Simulation summary

Mg3Au2In3 in P-62m by r²SCAN → R(450 nm) 83 %, R(550 nm) 83 %, R(633 nm) 85 %, R(650 nm) 85 %